DFT results

compound  system  functional  remark  Ru 3d5/2 binding energy (referenced to the Fermi level, calibrated to one measured line) [eV]
bare RuAl(110)  surface Ru atom (bonded to 6 Al and 4 Ru, and to C of the adsorbate; 0.1 Å above the adsorbate-free surface's top heavy atom) beside intact adsorbed NiCp2, coverage 1.00 per nm²  r²SCAN ΔSCF on r²SCAN+rVV10 geometries  its lab check passed, but had no case like this; partly dissociated, with a bond stretched by over 18%; its calibration, in a metal, may not carry over  278.76